Calculated properties

We ran PBEsol on LiRh2Sb (Fm-3m) and found that its full-QHA αV/3 at room temperature (PBEsol) is 10.9 ×10⁻⁶ K⁻¹ and its PBEsol thermal expansion mode cancellation ratio −α_neg/α_pos at room temperature is 0.0 %.
We ran r2SCAN on LiPdH (P213) and found that its theoretical smallest valence-to-conduction band separation at the same k-point is 1.09 eV.
We ran isotropic Eliashberg theory in PBEsol on NiLaN (No. 131) and found that its superconducting transition temperature from isotropic Eliashberg theory is 0.3 K.
We ran PBEsol on LaB2C2 (P4/mbm) and found that its full-QHA αV/3 at room temperature (PBEsol) is 5.3 ×10⁻⁶ K⁻¹ and its PBEsol thermal expansion mode cancellation ratio −α_neg/α_pos at room temperature is 1 %.